DFT results

1. ordered Cd0.75Zn0.25S0.75Se0.25 (Pm): r²SCAN shortest distance from Cd to its first shell of neighbours 2.533 Å, longest distance from Cd to its first shell of neighbours 2.665 Å
2. ordered Zn1.5Cd0.5SnO4 (Pm): GGA-PBEsol shortest distance from Cd to its first shell of neighbours 2.087 Å, longest distance from Cd to its first shell of neighbours 2.302 Å
3. Cd3Ga2SnO8 (cadmium gallium tin oxide) (Cm): GGA-PBE shortest distance from Cd to its first shell of neighbours 2.167 Å, longest distance from Cd to its first shell of neighbours 2.778 Å